Calculated properties

formula, system, theory, remark, quadrupole coupling C_Q of ⁶⁷Zn [MHz]
In-Zn-O in the amorphous phase (In:Zn at. ratio 1:2), "Zn atom (bonded to 5 O; 2.96 Å from the defect) at interstitial H (charge -1; as a hydroxyl; nearest metals Zn at 2.4 Å, In at 2.4 Å, In at 2.8 Å, Zn at 3.0 Å and In at 3.0 Å)", LAK on r2SCAN geometries, "such values missed their lab check; a learned potential made the glass; it may ionize in a larger cell; metals trap two of the electrons, and in HSE06 such forms are almost never as stable as charge +1", 12.0